Relaxed structures from a DFT study of CF2C(OH)CHC(CF3)OH adsorbed on Al/Cu-terminated η2-CuAl(001) (axes b < c < a)

They can include metastable forms and reference structures, such as a clean host or a free molecule. Learned potentials proposed many of the starting structures, and made any amorphous part.

A slab (Al72C5Cu66F5H3O2), relaxed in rev-vdW-DF2 with the first 96 atoms held:
153
Lattice="12.7364 0 0 -3.9308 11.6078 0 0 0 30" pbc="T T F"
Al 2.988 1.012 6
Al 9.356 1.012 6
Cu 0.957 2.48 6.026
Cu 7.325 2.48 6.026
Al 1.677 4.881 6
Al 8.045 4.881 6
Cu -0.354 6.35 6.026
Cu 6.015 6.35 6.026
Al 0.367 8.75 6
Al 6.735 8.75 6
Cu -1.664 10.219 6.026
Cu 4.704 10.219 6.026
Al 0.236 0.08 6.053
Al 6.604 0.08 6.053
Al -1.074 3.949 6.053
Al 5.294 3.949 6.053
Al -2.385 7.819 6.053
Al 3.984 7.819 6.053
Cu 3.058 3.192 7.314
Cu 9.426 3.192 7.314
Cu 1.748 7.061 7.314
Cu 8.116 7.061 7.314
Cu 0.438 10.931 7.314
Cu 6.806 10.931 7.314
Cu 5.284 1.789 7.399
Cu 11.652 1.789 7.399
Cu 3.973 5.659 7.399
Cu 10.341 5.659 7.399
Cu 2.663 9.528 7.399
Cu 9.031 9.528 7.399
Al 0.909 2.464 8.638
Al 7.277 2.464 8.638
Al -0.401 6.334 8.638
Al 5.967 6.334 8.638
Al -1.711 10.203 8.638
Al 4.657 10.203 8.638
Al 3.487 1.181 8.86
Al 9.855 1.181 8.86
Al 2.177 5.05 8.86
Al 8.545 5.05 8.86
Al 0.866 8.919 8.86
Al 7.235 8.919 8.86
Al 4.754 3.767 9.083
Al 11.123 3.767 9.083
Al 3.444 7.636 9.083
Al 9.812 7.636 9.083
Al 2.134 11.505 9.083
Al 8.502 11.505 9.083
Cu 1.69 0.572 10.321
Cu 8.059 0.572 10.321
Cu 0.38 4.442 10.321
Cu 6.748 4.442 10.321
Cu -0.93 8.311 10.321
Cu 5.438 8.311 10.321
Cu 2.605 3.039 10.406
Cu 8.974 3.039 10.406
Cu 1.295 6.908 10.406
Cu 7.663 6.908 10.406
Cu -0.015 10.777 10.406
Cu 6.353 10.777 10.406
Al 3.986 1.35 11.72
Al 10.354 1.35 11.72
Al 0.37 2.282 11.668
Al 6.738 2.282 11.668
Cu 4.707 3.75 11.694
Cu 11.075 3.75 11.694
Al 2.676 5.219 11.72
Al 9.044 5.219 11.72
Al -0.941 6.151 11.668
Al 5.427 6.151 11.668
Cu 3.397 7.62 11.694
Cu 9.765 7.62 11.694
Al 1.366 9.088 11.72
Al 7.734 9.088 11.72
Al -2.251 10.02 11.668
Al 4.117 10.02 11.668
Cu 2.086 11.489 11.694
Cu 8.455 11.489 11.694
Cu 1.75 0.593 12.982
Cu 8.119 0.593 12.982
Cu 0.44 4.462 12.982
Cu 6.808 4.462 12.982
Cu -0.87 8.331 12.982
Cu 5.498 8.331 12.982
Cu 2.666 3.059 13.067
Cu 9.034 3.059 13.067
Cu 1.355 6.928 13.067
Cu 7.723 6.928 13.067
Cu 0.045 10.798 13.067
Cu 6.413 10.798 13.067
Al 4.659 3.734 14.305
Al 11.028 3.734 14.305
Al 3.349 7.604 14.305
Al 9.717 7.604 14.305
Al 2.039 11.473 14.305
Al 8.407 11.473 14.305
Al 0.83 2.447 14.536
Al 7.216 2.448 14.532
Al 5.912 6.31 14.542
Al -1.766 10.19 14.538
Al 4.609 10.186 14.546
Al -0.453 6.301 14.56
Al 9.811 1.172 14.749
Al 8.507 5.038 14.738
Al 0.829 8.923 14.73
Al 3.432 1.166 14.766
Al 2.13 5.003 14.769
Al 7.187 8.896 14.757
Cu 1.239 0.409 16.137
Cu 5.445 1.845 16.069
Cu 11.797 1.883 16.095
Cu 4.127 5.721 16.074
Cu 10.502 5.696 16.08
Cu -1.365 8.155 16.088
Cu 2.831 9.579 16.065
Cu 9.201 9.557 16.066
Cu 7.602 0.423 16.157
Cu -0.104 4.311 16.192
Cu 6.289 4.289 16.161
Cu 4.98 8.145 16.174
Cu 9.727 1.122 17.239
Al 7.818 2.654 17.239
Al 4.001 3.517 17.153
Cu 8.439 5.01 17.216
Al 2.648 7.374 17.165
Cu 0.712 8.886 17.221
Al 1.386 11.25 17.153
Al 7.787 11.259 17.155
Cu 3.34 1.115 17.281
Al 1.357 2.609 17.257
Cu 2.004 5.013 17.275
Al 6.514 6.509 17.261
Cu 7.108 8.882 17.256
Al -1.311 10.317 17.329
Al 5.098 10.348 17.307
Al -0.076 6.515 17.444
Al 9.249 7.459 17.469
Al 10.533 3.545 17.598
O -0.698 6.337 19.272
H 0.172 3.512 19.382
C 9.896 7.495 19.452
H -0.307 5.432 19.635
C 10.937 3.787 19.689
C -2.049 6.259 19.689
F -2.107 8.632 19.814
O -0.386 3.999 20.032
C 10.18 5.039 19.957
F 11.145 1.492 20.292
H 9.144 4.969 20.287
F 8.78 7.466 20.283
F 9.14 2.391 20.386
C 10.469 2.641 20.569
F 10.641 2.881 21.892

A slab (Al72C5Cu66F5H3O2), relaxed in rev-vdW-DF2 with the first 96 atoms held:
153
Lattice="12.7364 0 0 -3.9308 11.6078 0 0 0 30" pbc="T T F"
Al 2.988 1.012 6
Al 9.356 1.012 6
Cu 0.957 2.48 6.026
Cu 7.325 2.48 6.026
Al 1.677 4.881 6
Al 8.045 4.881 6
Cu -0.354 6.35 6.026
Cu 6.015 6.35 6.026
Al 0.367 8.75 6
Al 6.735 8.75 6
Cu -1.664 10.219 6.026
Cu 4.704 10.219 6.026
Al 0.236 0.08 6.053
Al 6.604 0.08 6.053
Al -1.074 3.949 6.053
Al 5.294 3.949 6.053
Al -2.385 7.819 6.053
Al 3.984 7.819 6.053
Cu 3.058 3.192 7.314
Cu 9.426 3.192 7.314
Cu 1.748 7.061 7.314
Cu 8.116 7.061 7.314
Cu 0.438 10.931 7.314
Cu 6.806 10.931 7.314
Cu 5.284 1.789 7.399
Cu 11.652 1.789 7.399
Cu 3.973 5.659 7.399
Cu 10.341 5.659 7.399
Cu 2.663 9.528 7.399
Cu 9.031 9.528 7.399
Al 0.909 2.464 8.638
Al 7.277 2.464 8.638
Al -0.401 6.334 8.638
Al 5.967 6.334 8.638
Al -1.711 10.203 8.638
Al 4.657 10.203 8.638
Al 3.487 1.181 8.86
Al 9.855 1.181 8.86
Al 2.177 5.05 8.86
Al 8.545 5.05 8.86
Al 0.866 8.919 8.86
Al 7.235 8.919 8.86
Al 4.754 3.767 9.083
Al 11.123 3.767 9.083
Al 3.444 7.636 9.083
Al 9.812 7.636 9.083
Al 2.134 11.505 9.083
Al 8.502 11.505 9.083
Cu 1.69 0.572 10.321
Cu 8.059 0.572 10.321
Cu 0.38 4.442 10.321
Cu 6.748 4.442 10.321
Cu -0.93 8.311 10.321
Cu 5.438 8.311 10.321
Cu 2.605 3.039 10.406
Cu 8.974 3.039 10.406
Cu 1.295 6.908 10.406
Cu 7.663 6.908 10.406
Cu -0.015 10.777 10.406
Cu 6.353 10.777 10.406
Al 3.986 1.35 11.72
Al 10.354 1.35 11.72
Al 0.37 2.282 11.668
Al 6.738 2.282 11.668
Cu 4.707 3.75 11.694
Cu 11.075 3.75 11.694
Al 2.676 5.219 11.72
Al 9.044 5.219 11.72
Al -0.941 6.151 11.668
Al 5.427 6.151 11.668
Cu 3.397 7.62 11.694
Cu 9.765 7.62 11.694
Al 1.366 9.088 11.72
Al 7.734 9.088 11.72
Al -2.251 10.02 11.668
Al 4.117 10.02 11.668
Cu 2.086 11.489 11.694
Cu 8.455 11.489 11.694
Cu 1.75 0.593 12.982
Cu 8.119 0.593 12.982
Cu 0.44 4.462 12.982
Cu 6.808 4.462 12.982
Cu -0.87 8.331 12.982
Cu 5.498 8.331 12.982
Cu 2.666 3.059 13.067
Cu 9.034 3.059 13.067
Cu 1.355 6.928 13.067
Cu 7.723 6.928 13.067
Cu 0.045 10.798 13.067
Cu 6.413 10.798 13.067
Al 4.659 3.734 14.305
Al 11.028 3.734 14.305
Al 3.349 7.604 14.305
Al 9.717 7.604 14.305
Al 2.039 11.473 14.305
Al 8.407 11.473 14.305
Al 7.22 2.441 14.545
Al -0.476 6.32 14.523
Al 5.919 6.312 14.543
Al -1.775 10.187 14.545
Al 4.593 10.183 14.536
Al 0.87 2.44 14.557
Al 9.809 1.166 14.731
Al 2.144 5.059 14.725
Al 3.441 1.144 14.772
Al 8.499 5.029 14.78
Al 0.811 8.899 14.772
Al 7.186 8.909 14.754
Cu 11.804 1.826 16.032
Cu 5.43 1.856 16.081
Cu -0.042 4.29 16.062
Cu 4.149 5.708 16.07
Cu 10.531 5.668 16.104
Cu 2.817 9.588 16.077
Cu 9.183 9.61 16.084
Cu 1.227 0.449 16.154
Cu 7.59 0.417 16.169
Cu 6.311 4.277 16.176
Cu -1.39 8.159 16.151
Cu 4.983 8.152 16.161
Cu 9.746 1.132 17.204
Al 3.958 3.507 17.167
Cu 2.027 5.004 17.213
Al 2.69 7.382 17.151
Al 9.1 7.382 17.157
Cu 7.109 8.861 17.248
Al 5.186 10.379 17.244
Al 1.354 11.267 17.154
Cu 3.283 1.166 17.297
Al 7.825 2.632 17.264
Cu 8.471 4.974 17.305
Al 0.029 6.465 17.272
Al 6.445 6.469 17.297
Cu 0.704 8.876 17.288
Al -1.31 10.364 17.316
Al 1.172 2.629 17.461
Al 10.638 3.524 17.512
Al 7.936 11.309 17.476
O 0.234 2.696 19.172
C 11.566 3.104 19.392
C 8.106 11.45 19.549
H 0.482 1.972 19.806
F -0.365 5.32 19.872
C 10.735 2.025 19.989
F 0.541 0.313 20.104
C 10.907 0.682 20.107
F 7.99 10.169 20.119
H 9.808 2.397 20.436
C -1.108 4.28 20.361
F 10.387 4.763 20.611
O 5.962 11.581 20.688
H 6.277 10.665 20.817
F -0.547 3.962 21.559

A slab (Al72C5Cu66F5H3O2), relaxed in rev-vdW-DF2 with the first 96 atoms held:
153
Lattice="12.7364 0 0 -3.9308 11.6078 0 0 0 30" pbc="T T F"
Al 2.988 1.012 6
Al 9.356 1.012 6
Cu 0.957 2.48 6.026
Cu 7.325 2.48 6.026
Al 1.677 4.881 6
Al 8.045 4.881 6
Cu -0.354 6.35 6.026
Cu 6.015 6.35 6.026
Al 0.367 8.75 6
Al 6.735 8.75 6
Cu -1.664 10.219 6.026
Cu 4.704 10.219 6.026
Al 0.236 0.08 6.053
Al 6.604 0.08 6.053
Al -1.074 3.949 6.053
Al 5.294 3.949 6.053
Al -2.385 7.819 6.053
Al 3.984 7.819 6.053
Cu 3.058 3.192 7.314
Cu 9.426 3.192 7.314
Cu 1.748 7.061 7.314
Cu 8.116 7.061 7.314
Cu 0.438 10.931 7.314
Cu 6.806 10.931 7.314
Cu 5.284 1.789 7.399
Cu 11.652 1.789 7.399
Cu 3.973 5.659 7.399
Cu 10.341 5.659 7.399
Cu 2.663 9.528 7.399
Cu 9.031 9.528 7.399
Al 0.909 2.464 8.638
Al 7.277 2.464 8.638
Al -0.401 6.334 8.638
Al 5.967 6.334 8.638
Al -1.711 10.203 8.638
Al 4.657 10.203 8.638
Al 3.487 1.181 8.86
Al 9.855 1.181 8.86
Al 2.177 5.05 8.86
Al 8.545 5.05 8.86
Al 0.866 8.919 8.86
Al 7.235 8.919 8.86
Al 4.754 3.767 9.083
Al 11.123 3.767 9.083
Al 3.444 7.636 9.083
Al 9.812 7.636 9.083
Al 2.134 11.505 9.083
Al 8.502 11.505 9.083
Cu 1.69 0.572 10.321
Cu 8.059 0.572 10.321
Cu 0.38 4.442 10.321
Cu 6.748 4.442 10.321
Cu -0.93 8.311 10.321
Cu 5.438 8.311 10.321
Cu 2.605 3.039 10.406
Cu 8.974 3.039 10.406
Cu 1.295 6.908 10.406
Cu 7.663 6.908 10.406
Cu -0.015 10.777 10.406
Cu 6.353 10.777 10.406
Al 3.986 1.35 11.72
Al 10.354 1.35 11.72
Al 0.37 2.282 11.668
Al 6.738 2.282 11.668
Cu 4.707 3.75 11.694
Cu 11.075 3.75 11.694
Al 2.676 5.219 11.72
Al 9.044 5.219 11.72
Al -0.941 6.151 11.668
Al 5.427 6.151 11.668
Cu 3.397 7.62 11.694
Cu 9.765 7.62 11.694
Al 1.366 9.088 11.72
Al 7.734 9.088 11.72
Al -2.251 10.02 11.668
Al 4.117 10.02 11.668
Cu 2.086 11.489 11.694
Cu 8.455 11.489 11.694
Cu 1.75 0.593 12.982
Cu 8.119 0.593 12.982
Cu 0.44 4.462 12.982
Cu 6.808 4.462 12.982
Cu -0.87 8.331 12.982
Cu 5.498 8.331 12.982
Cu 2.666 3.059 13.067
Cu 9.034 3.059 13.067
Cu 1.355 6.928 13.067
Cu 7.723 6.928 13.067
Cu 0.045 10.798 13.067
Cu 6.413 10.798 13.067
Al 4.659 3.734 14.305
Al 11.028 3.734 14.305
Al 3.349 7.604 14.305
Al 9.717 7.604 14.305
Al 2.039 11.473 14.305
Al 8.407 11.473 14.305
Al 0.848 2.429 14.549
Al 7.22 2.447 14.531
Al -0.495 6.315 14.514
Al 5.911 6.31 14.543
Al -1.77 10.191 14.543
Al 4.601 10.181 14.538
Al 3.447 1.15 14.747
Al 8.503 5.034 14.747
Al 9.815 1.165 14.76
Al 2.1 5.047 14.84
Al 0.805 8.887 14.774
Al 7.172 8.899 14.77
Cu 7.607 0.421 16.149
Cu 5.458 1.833 16.061
Cu 11.792 1.91 16.116
Cu -0.054 4.278 16.118
Cu 4.134 5.713 16.064
Cu 10.515 5.668 16.104
Cu -1.403 8.167 16.146
Cu 2.818 9.584 16.062
Cu 9.183 9.585 16.066
Cu 1.218 0.428 16.172
Cu 6.282 4.276 16.17
Cu 4.979 8.16 16.168
Al 3.995 3.497 17.141
Al 9.065 7.375 17.144
Al 7.746 11.269 17.137
Cu 3.349 1.126 17.239
Cu 8.393 5.011 17.232
Al 0.013 6.474 17.247
Al 2.697 7.387 17.155
Al 1.387 11.246 17.155
Cu 9.715 1.136 17.262
Al 7.796 2.638 17.262
Al 6.386 6.474 17.317
Cu 0.709 8.859 17.287
Cu 7.084 8.871 17.288
Al -1.285 10.359 17.314
Al 5.086 10.359 17.318
Al 1.337 2.587 17.39
Cu 2.06 5.019 17.416
Al 10.488 3.599 17.593
O 0.837 2.71 19.247
H 10.75 1.597 19.461
C 1.849 4.87 19.454
H -0.036 2.224 19.558
C 10.94 3.581 19.677
C 0.644 4.043 19.687
C -0.615 4.452 19.928
O 11.28 2.194 20.049
F 2.975 4.302 20.054
F 1.676 6.102 20.071
F 9.381 5.264 20.297
H -0.777 5.471 20.28
F 8.701 3.177 20.41
C 9.78 3.989 20.573
F 10.089 3.954 21.893

A slab (Al72C5Cu66F5H3O2), relaxed in rev-vdW-DF2 with the first 96 atoms held:
153
Lattice="12.7364 0 0 -3.9308 11.6078 0 0 0 30" pbc="T T F"
Al 2.988 1.012 6
Al 9.356 1.012 6
Cu 0.957 2.48 6.026
Cu 7.325 2.48 6.026
Al 1.677 4.881 6
Al 8.045 4.881 6
Cu -0.354 6.35 6.026
Cu 6.015 6.35 6.026
Al 0.367 8.75 6
Al 6.735 8.75 6
Cu -1.664 10.219 6.026
Cu 4.704 10.219 6.026
Al 0.236 0.08 6.053
Al 6.604 0.08 6.053
Al -1.074 3.949 6.053
Al 5.294 3.949 6.053
Al -2.385 7.819 6.053
Al 3.984 7.819 6.053
Cu 3.058 3.192 7.314
Cu 9.426 3.192 7.314
Cu 1.748 7.061 7.314
Cu 8.116 7.061 7.314
Cu 0.438 10.931 7.314
Cu 6.806 10.931 7.314
Cu 5.284 1.789 7.399
Cu 11.652 1.789 7.399
Cu 3.973 5.659 7.399
Cu 10.341 5.659 7.399
Cu 2.663 9.528 7.399
Cu 9.031 9.528 7.399
Al 0.909 2.464 8.638
Al 7.277 2.464 8.638
Al -0.401 6.334 8.638
Al 5.967 6.334 8.638
Al -1.711 10.203 8.638
Al 4.657 10.203 8.638
Al 3.487 1.181 8.86
Al 9.855 1.181 8.86
Al 2.177 5.05 8.86
Al 8.545 5.05 8.86
Al 0.866 8.919 8.86
Al 7.235 8.919 8.86
Al 4.754 3.767 9.083
Al 11.123 3.767 9.083
Al 3.444 7.636 9.083
Al 9.812 7.636 9.083
Al 2.134 11.505 9.083
Al 8.502 11.505 9.083
Cu 1.69 0.572 10.321
Cu 8.059 0.572 10.321
Cu 0.38 4.442 10.321
Cu 6.748 4.442 10.321
Cu -0.93 8.311 10.321
Cu 5.438 8.311 10.321
Cu 2.605 3.039 10.406
Cu 8.974 3.039 10.406
Cu 1.295 6.908 10.406
Cu 7.663 6.908 10.406
Cu -0.015 10.777 10.406
Cu 6.353 10.777 10.406
Al 3.986 1.35 11.72
Al 10.354 1.35 11.72
Al 0.37 2.282 11.668
Al 6.738 2.282 11.668
Cu 4.707 3.75 11.694
Cu 11.075 3.75 11.694
Al 2.676 5.219 11.72
Al 9.044 5.219 11.72
Al -0.941 6.151 11.668
Al 5.427 6.151 11.668
Cu 3.397 7.62 11.694
Cu 9.765 7.62 11.694
Al 1.366 9.088 11.72
Al 7.734 9.088 11.72
Al -2.251 10.02 11.668
Al 4.117 10.02 11.668
Cu 2.086 11.489 11.694
Cu 8.455 11.489 11.694
Cu 1.75 0.593 12.982
Cu 8.119 0.593 12.982
Cu 0.44 4.462 12.982
Cu 6.808 4.462 12.982
Cu -0.87 8.331 12.982
Cu 5.498 8.331 12.982
Cu 2.666 3.059 13.067
Cu 9.034 3.059 13.067
Cu 1.355 6.928 13.067
Cu 7.723 6.928 13.067
Cu 0.045 10.798 13.067
Cu 6.413 10.798 13.067
Al 4.659 3.734 14.305
Al 11.028 3.734 14.305
Al 3.349 7.604 14.305
Al 9.717 7.604 14.305
Al 2.039 11.473 14.305
Al 8.407 11.473 14.305
Al 0.853 2.442 14.537
Al -0.463 6.323 14.546
Al -1.772 10.178 14.546
Al 4.582 10.162 14.546
Al 7.253 2.462 14.582
Al 5.964 6.324 14.626
Al 9.825 1.143 14.727
Al 3.445 1.158 14.716
Al 2.125 5.032 14.746
Al 8.523 5.039 14.717
Al 0.813 8.904 14.797
Al 7.164 8.931 14.77
Cu 5.428 1.849 16.024
Cu 7.602 0.428 16.12
Cu 11.816 1.841 16.065
Cu 6.288 4.266 16.15
Cu 4.126 5.692 16.06
Cu 10.5 5.717 16.074
Cu 9.184 9.548 16.08
Cu 2.804 9.634 16.135
Cu 1.209 0.401 16.15
Cu -0.103 4.291 16.157
Cu 4.968 8.112 16.196
Cu -1.389 8.171 16.194
Al 10.31 3.482 17.137
Al 8.97 7.316 17.149
Al 7.745 11.216 17.144
Cu 3.314 1.139 17.179
Cu 9.722 1.1 17.2
Cu 8.368 4.948 17.194
Cu 2.003 5.016 17.233
Al 2.707 7.391 17.178
Al 1.364 2.632 17.274
Al 4.051 3.515 17.256
Al 0.042 6.515 17.307
Cu 7.054 8.815 17.284
Cu 0.743 8.948 17.338
Al 5.077 10.332 17.293
Al -1.236 10.387 17.296
Al 7.629 2.517 17.512
Al 1.508 11.432 17.455
Al 6.245 6.378 17.633
O 4.38 3.803 19.212
O 5.777 1.115 19.285
C 6.908 2.021 19.451
H 3.7 4.462 19.495
C 5.744 5.76 19.596
C 5.632 4.268 19.69
C 6.659 3.422 19.872
F 8.178 0.075 20.038
H 5.306 0.976 20.134
F 4.509 6.301 20.057
H 7.571 3.923 20.213
C 7.868 1.343 20.412
F 6.712 6.205 20.477
F 9.027 2.029 20.55
F 7.321 1.231 21.669
